First-principles data

r2SCAN+rVV10 gives the band of the O-H stretch of hydrogen-bonded OH bonded to two Hf (the lower in wavenumber of 2 such; one mode per cell) at the reacting site after the step O-H* + Si(nPr)Cl3 → O-Si(nPr)Cl2* + HCl on hydroxylated monoclinic HfO2(-111), with 2.3 terminal OH and 2.3 bridging OH per nm² (1.3 nm² cell) (remark: such values missed their lab check in r2SCAN+rVV10; the product may have lower forms; rough for a hydrogen-bonded group) a ν_anh (Morse estimate) of 2997 cm⁻¹. r2SCAN+rVV10 predicts that the band of the rock of CH3 bonded to N (mixed with the antisymmetric deformation of CH3 bonded to N; the highest in wavenumber of 3 such; 3 modes per cell) at the reacting site after the step Zn-O-H* + Hf(NMe2)4 → Zn-O-Hf(NMe2)3* + HNMe2 (earlier: ZnMe2 binds at O-H and loses Me as CH4, then H2O replaces the grafted group's Me with OH, releasing CH4) on Q³ α-cristobalite SiO2(101) surface (4.9 SiOH nm⁻²) (1.6 nm² cell) (remark: the product may have lower forms) has a relative contribution of the named vibration to the band of 68 %.